Calculated properties

Calculations on an alpha-Rh2As(111) slab with r2SCAN+rVV10 yield an E_surf of 1.9 J/m2.